rev-vdW-DF2 gives B-doped Ir(111) (one substitutional B in the topmost layer) (off-site relaxation of B) a z(B) − z(top atoms of clean surface) of -0.50 angstrom, an off-centre displacement of the boron atom of 1.10 angstrom, a nearest-neighbor B–Ir distance of 2.10 angstrom, a q_Bader(B) of 0.29 e and a maximum host-atom displacement Δr_max of 0.10 angstrom.

HSE06 predicts that P42/nmc ZrO₂ containing 6.25 cation% Y, compensating O vacancies on 1.56% and further uncompensated O vacancies on 3.12% of the O sites (σ = 0, single SQS configuration, Zr₃₀Y₂O₆₁) (remark: not checked against measurements) has an average high-frequency dielectric constant ε∞ of 5.02.

HSE06 predicts that an oxygen–oxygen defect pair (Oᵢ–Oᵢ) in beta-gallium oxide (global-minimum configuration found for each charge state) (remark: not checked against measurements) has a relaxation volume ΔV_rel of the 0 charge state of 18.2 Å3, a strain derivative of the formation energy in charge state 0 under tensile biaxial strain in the (001) plane of -51 meV/% and a strain derivative of the defect formation energy under uniaxial tension along [100], charge state 0 of 48 meV/%.

HSE06 (relaxed in HSE06) + transition-state theory with r2SCAN prefactors predicts that interstitial H in amorphous In-Ga-Zn oxide (In:Ga:Zn = 3:1:1) (168-atom sample no. 3) (remark: a learned potential made the glass; the activation energy is too high, to judge by measurements; corrected for the glass's own relaxation) has an Arrhenius activation energy of the defect diffusivity (q = +1, 100–400 °C) of 1.19 eV and a log10 of the Arrhenius prefactor of the diffusivity in cm²/s for charge +1 between 100 and 400 °C of -1.2.

rev-vdW-DF2 predicts that Mo((CH3)3CN)(N(CH3)2)2 adsorbed on Si-terminated Mo3Si(110) (remark: this method missed its lab check) has an E_form using solid Mo and CH₄, NH₃ and H₂ gases as references of 4.82 eV.

r2SCAN+rVV10 gives In-doped wurtzite GaN with In on 16.7% of cation sites ((0001) film, 0% biaxial strain, one Ga₄₀In₈N₄₈ SQS) an effective coordination number of Ga of 4.0, a mean bond distance of Ga to its bonded neighbours of 1.953 angstrom, an effective coordination number of In of 4.0, a mean bond distance of In to its bonded neighbours of 2.120 angstrom, an effective coordination number of N of 3.9 and a mean bond distance of N to its bonded neighbours of 1.970 angstrom.

r2SCAN with semicore states gives an O atom (bonded to 2 In, 1 Ga and 1 Zn at 1.89 to 2.30 Å) in InGaZnO₄ in the amorphous state (melt-quench model no. 1, without defects) (remark: such values missed their lab check; a learned potential made the glass) a NQCC C_Q for ¹⁷O of -2.78 MHz.

r2SCAN+rVV10 predicts that SiMe3(NMe2) adsorbed on W(110), with half a layer of O in threefold hollows (2×1) (molecularly adsorbed at 0.88 per nm²) has a shortest non-bonded adsorbate H to surface W distance of 2.86 angstrom, a largest-magnitude change in Si-N bond length on adsorption (signed) of 0.034 angstrom, a largest-magnitude change in C-N bond length on adsorption (signed) of 0.016 angstrom and a largest-magnitude change in C-H bond length on adsorption (signed) of -0.011 angstrom.

r2SCAN + Landauer transport gives the Σ3 (441)/(225) asymmetric tilt boundary about [11̄0] in CsCl-type RhAl (remark: this method missed its lab check on pure metals' clean boundaries; may not be converged) a RA of 4.01 fΩ m², a mean probability of electron backscattering into the (441) grain for incidence from that grain of 62.4 %, a mean probability of electron backscattering into the (225) grain for incidence from that grain of 63.6 % and a Landauer–Büttiker conductance per unit area of 0.1573 ×10¹⁵ S/m².

PBEsol (partly with r2SCAN force constants) + T-matrix gives Er on Zn's site in wurtzite ZnO (space group P63mc) (charge +1) (remark: not checked against measurements; the defect's scattering is probably a little low; a weak resonance can come from the cell's size) a resonance frequency for phonon scattering of 1.3 THz.

scalar-relativistic LDA predicts that an isolated pair of neutral He and Br atoms (lowest electronic state found, relative to the separate atoms) (remark: not checked against measurements) has an E_int at R = 2.2 Å of 0.064 eV, an E_int at R = 2.4 Å of -0.008 eV, an E_int at R = 2.6 Å of -0.030 eV and an E_int at R = 2.8 Å of -0.032 eV.

rev-vdW-DF2 on r2SCAN+rVV10 geometries gives the reaction Si-O + H2O → Si-OH + H-O of one molecule with one Si-O bond in fluorosilicate glass (SiOF) with 7% F (modelled as Si36F8O68) (at one 1.63 Å bond picked as typical, with the attacked Si bonded to 4 O, and the leaving O to 2 Si at an angle of 130° to the bond) (remark: the same calculation in r2SCAN+rVV10 missed its lab check on reaction energies; the glass is a bond-switching model) an energy change on reaction, starting from the free gas and the gas-free glass (negative when favoured) of 0.42 eV.

optB88-vdW//rev-vdW-DF2 gives the reaction Al(EtCp)(CH3)* → Al(EtCp)* + CH3* on Al/Co-terminated CoAl(110) (remark: the same calculation in rev-vdW-DF2 missed its lab check; a much lower path may exist) an activation barrier relative to the adsorbed reactant of 1.49 eV.

r2SCAN molecular dynamics gives the recoil ejection of Br from the surface of initially bare Si(100), with buckled dimers (p(2×2)), then modified (added HBr: 5.1 per nm²) (kick along the outward normal to the Br atom, which has 1 Br-Si bond to the surface and is outermost, 1.18 nm² cell at 0 K) (remark: this method missed its lab check on differences between elements' cohesive energies) a threshold recoil energy of 4.94 eV and a ratio of the threshold recoil energy Tth to the fixed-atom removal energy E_rem of 1.34.

HSE06 (partly with r2SCAN force constants) + T-matrix and Boltzmann transport gives a substitutional zirconium impurity at the silicon site (Zr_Si) in beta-silicon nitride (defect charge q = 0, orientation-averaged) (remark: the same calculation in r2SCAN missed its lab check; may not be converged in the phonon mesh; this method makes the pure crystal's conductivity far too high; a defect's relative effect may be much too large) a number density of defects degrading the 300 K lattice thermal conductivity by 10% of 2.2e+18 cm^-3 and a number density of defects degrading the 300 K lattice thermal conductivity by 50% of 3.6e+19 cm^-3.

HSE06 + Boltzmann transport with a constant mean free path predicts that WC-type NbN (space group P-6m2) (r2SCAN structure) (remark: the same calculation in r2SCAN missed its lab check; its Fermi surface is small, so slight doping could change this greatly) has a single-band carrier concentration at 295 K from the absolute value of the mean RH of 0.0793 ×10²² cm⁻³ and a Hall mobility per nm of mean free path at 295 K of 3.37 cm2/V·s.

r2SCAN predicts that Si vacancy at the C-core 90° basal Shockley partial in silicon carbide (space group P6₃mc) (4H polytype, Burgers vector 1/3⟨1-100⟩, line along ⟨11-20⟩, glide plane (0001), core structure: glide set, with the double-period reconstruction, one defect per 12.3 Å of line) (remark: not checked against measurements; a neighbour fills the vacancy at the core or in the bulk) has a charge transition level ε(-1/-2) in the bulk, relative to the VBM of 2.01 eV and a charge transition level ε(-2/-3) in the bulk, relative to the VBM of 2.33 eV.

HISS gives O vacancy in the vicinity of the a-InGaZnO₄/a-SiO₂ interface (6.3 Å into the amorphous InGaZnO4 from interface 2, total charge 0, reaction: the O vacancy + H2 → 2 H on its cations) (remark: one path at one site in one model; an end point may not be fully relaxed; more than one step, with one saddle converged; the products have a lower arrangement; not checked against measurements) a reverse energy barrier of 1.09 eV.

PBE0-D3(BJ) on r2SCAN+rVV10 geometries predicts that one NH3 molecule in amorphous SiC:H with a hydrogen content of 42 at.% (simulation cell Si₄₀C₄₄H₆₀) (at the bottleneck of one simulation cell, centered 1.63 Å from the nearest atom of the unperturbed glass, shortest guest–host contact H···H 1.65 Å) (remark: not checked against measurements; the glass is a bond-switching model; a lower path may be missing) has a percolation barrier for permeation through the glass, measured from the free gas of 0.71 eV and an overall diffusion barrier along the optimal minimum-energy path (MEP) through the glass, referenced to the lowest-energy site of 1.06 eV.

HSE06 on r2SCAN geometries gives an In atom (neighbours O at 2.03, 2.09, 2.11, 2.13 and 2.43 Å; nearest metal Ga at 3.14 Å; 2.42 Å from the defect) at an O vacancy (charge +1; the missing O was bonded to 2 In, 1 Ga and 1 Zn; nearest metals Zn at 1.6 Å, In at 1.9 Å, In at 2.4 Å, Ga at 2.6 Å and Ga at 3.7 Å) in amorphous indium gallium zinc oxide with an atomic ratio of In:Ga:Zn = 2:3:1 (remark: not checked against measurements; a learned potential made the glass; it may ionize in a larger cell; this method's Ga and In couplings were 30 to 70% too small in two measured radicals; the isotropic part lacks core polarization; this form is never the stable one in HSE06) an isotropic hyperfine constant A_iso of ¹¹⁵In of 70.2 MHz, a principal hyperfine parameter Aii of ¹¹⁵In (smallest in magnitude) of 69.2 MHz, a second-strongest principal hyperfine coupling to the indium-115 nucleus of 70.1 MHz and a strongest principal hyperfine coupling to the indium-115 nucleus of 71.5 MHz.

r2SCAN-D4/SMD//B3LYP-D4 gives the aqueous oxidation of the Si-H bond of Si-H on the dimer of a nine-atom cage cut from Si(100) and capped with H (a cluster model of silicon) by peracetic acid (3 further explicit waters, etchant at 1 mol/L, one-step oxidation) (remark: this method missed its lab check) a G_rel of the reactant complex (RC) at 25 °C, with the infinitely separated reactants set to zero of 25.3 kJ mol⁻¹, a transition-state free energy at 25 °C referenced to infinitely separated reactants (Si–O and H–O bonds formed, Si–H and O–O bonds broken, 2 H transferred) of 71.2 kJ mol⁻¹ and a ΔG(separated reactants → product complex) at 25 °C of -381.9 kJ mol⁻¹.

rev-vdW-DF2//r2SCAN+rVV10 gives HfCp(NMe2)3 adsorbed on bare AlN(10-10) (coverage 0.59 per nm², reacted: split into HfC9H17N2 (on Al and N) and C2H6N (on Al), 1 Hf-N bond opened) (remark: not checked against measurements; other products may be lower) an energy change on reactive adsorption of the gas-phase molecule (negative if exothermic) of -4.51 eV.

RPBE//r2SCAN+rVV10 gives a neutral Ge atom on Si's site in H-passivated Si(110) (A = 1.25 nm² per surface cell) (remark: r2SCAN+rVV10 missed its lab check) an E_seg(6→surface), negative = favourable of 0.10 eV, an energy change on moving the atom from the sixth layer to the second layer of 0.00 eV, a subsurface segregation energy from layer 6 to layer 3, negative if favored of 0.00 eV and a fourth-layer segregation energy, referenced to the sixth layer, negative if favourable of 0.00 eV.

r2SCAN+rVV10 predicts that the reaction Si-H + HF → Si-F + H2 of one molecule with one Si-H bond in hydrogenated a-SiCN containing 39 atom % H (Si₃₆N₂₂C₂₈H₅₄ supercell) (for a single site chosen for its low-energy transition state, bond length 1.49 Å, the Si under attack bound to 1 H, 2 N and 1 C and the departing H to 1 Si) (remark: the glass is a bond-switching model) has a ZPE correction to the energy of the reactant complex (relative to the isolated molecule and pristine glass) of 0.05 eV and a ZPE of products minus ZPE of reactants (free gas and empty glass as reactants, by-product removed to the gas phase) of -0.14 eV.

r2SCAN predicts that a V_O in an a-SiO₂ stack with Mo(110) electrodes on both sides and 1.8 excess O/nm² (N = 8.9×10¹³ cm⁻², a-SiO₂ site coordinated to 2 Si, 8.1 Å from the electrode's outermost plane at interface 1) (remark: one site in one model; not checked against measurements) has a defect formation energy at the electrode Fermi level, referenced to O₂ molecules of 5.58 eV, a reaction energy for O scavenging from this site by the electrode, interstitial incorporation in its interior (negative = exothermic) of 4.61 eV and an energy to move O from this site to the nearer interface (negative if favorable) of 1.45 eV.

r2SCAN + spin-orbit coupling + Boltzmann transport with a constant mean free path gives Hf2Ni2Sn (space group P42/mnm) (r2SCAN structure) (remark: not checked against measurements) a [ρ(B) − ρ(0)]/ρ(0) (orbital, B ⊥ J, mean of three axes, Bλ = 100 T nm) of 2.6 %, a [ρ(B) − ρ(0)]/ρ(0) (orbital, B ⊥ J, mean of three axes, Bλ = 1000 T nm) of 66 %, a longitudinal orbital MR (three-axis average, field × mean free path = 100 T nm) of 0.82 % and a longitudinal orbital MR (three-axis average, field × mean free path = 1000 T nm) of 15 %.

transition-state theory with Eckart tunneling on ωB97M-V//ωB97X-D3(BJ) gives the gas-phase reaction Ru(dmbd)(CO)2 + SiH3NHSiH3 → RuH(N(SiH3)2)(dmbd)(CO)2 (second reactant: a molecular model of an imide bridge; surface modeled: silicon nitride; dmbd: 2,3-dimethylbutadiene) (remark: not checked against measurements) a high-pressure-limit log₁₀(reaction efficiency per collision) at 100 °C of -14.4, a high-pressure-limit log₁₀(reaction efficiency per collision) at 200 °C of -13.0, a high-pressure-limit log₁₀(reaction efficiency per collision) at 300 °C of -11.9 and a high-pressure-limit log₁₀(reaction efficiency per collision) at 400 °C of -11.2.

r2SCAN + a Boltzmann size-effect model gives B2 RhZn ((111) single crystal, in-plane transport perpendicular to [101̄], fully diffuse surface scattering (p = 0)) (remark: not checked against measurements; its bulk resistivity comes from a calculation that missed its lab check) an electrical resistivity at T = 295 K for a square cross-section interconnect line with 5 nm width of 17.6 μΩ·cm, an electrical resistivity at T = 295 K for a square cross-section interconnect line with 10 nm width of 11.2 μΩ·cm and an electrical resistivity at T = 295 K for a square cross-section interconnect line with 20 nm width of 7.78 μΩ·cm.

LDA gives Sc-doped AlN in the planar-constrained layered hexagonal phase (16.7% cation substitution, dopants sequentially filling neighboring (0001) planes) (unstrained Al₄₀Sc₈N₄₈ supercell) a lattice parameter a of 3.358 angstrom and a lattice constant c of 4.139 angstrom.

transition-state theory on ωB97M-V//r2SCAN+rVV10 gives the reaction O-H* + SiMe2(C2H4CF3)(NMe2) → O-SiMe2(C2H4CF3)* + HNMe2 (SiMe2(C2H4CF3)(NMe2) = (dimethylamino)dimethyl(3,3,3-trifluoropropyl)silane) on methylated amorphous SiO₂ with 2.8 Si-CH₃/nm² and 1.4 OH/nm² (model of SiOCH) (surface cell area 1.45 nm², p = 10 Pa) (remark: not checked against measurements; one patch of a glass that a learned potential made; the slab may have a lower form) an Ea for desorption of the gaseous product (Arrhenius, 250 °C) of 0.26 eV and a common logarithm of k_des in s⁻¹ for the volatile product at 250 °C of 12.8.

ωB97M-V//ωB97X-D3(BJ) predicts that the gas-phase dissociative ionization e⁻ + WF5(OEt) → WF4(OEt)⁺ + F + 2 e⁻ (remark: not checked against measurements) has an Eth (thermochemical, 0 K) of 12.72 eV.

r2SCAN+rVV10 gives a free-standing (011) film of 5 cation layers cut from polar orthorhombic (Pmn21) HfO2 (indexed on a 3.4 × 5.1 × 3.8 Å cell, 1×2 cell, with 1 × (O²⁻ added on the positive face and O²⁻ taken off on the negative face) per 87 Å² cell) (remark: not checked against measurements; includes the effect of the field from its faces' net charge; it may have no barrier to the lower form; only metastable) an excess normal force per unit width per face along the 6.81 Å cell edge (positive in tension) of 2.92 N/m, an excess in-plane normal force per unit width per face perpendicular to the 6.81 Å cell edge (positive in tension) of 2.90 N/m and a magnitude of the excess shear force per unit length per face along the 6.81 Å cell edge of 0.43 N/m.